Simulation summary

## clean p(2×2)-reconstructed Ge(100) surface with asymmetric (buckled) dimers after uptake of 3.1 S atoms/nm², removal of one surface atom as Ge(g), periodic surface cell, 1.28 nm² in area
rev-vdW-DF2//r2SCAN+rVV10 results
remark: not checked against measurements; a rebuilt layer, which a real surface needn't reach; an upper bound
removal energy at the easiest site found, with any ligands taken from the surface: 4.59 eV